Simulation summary

1. Nb1 Ni1 Sn1 (F-43m): HSE06 formation energy -0.2 eV/atom